Calculated properties

Within DFT-PBEsol, trigonal ordered ZnSe0.5Te0.5 (P3m1) is found to have a lowest optical phonon at the zone centre (negative if imaginary) of 43.07 cm⁻¹.